Computed values

## Y2B2O4SeS [Cm]
PBEsol results
calculated smallest direct gap: 2.930 eV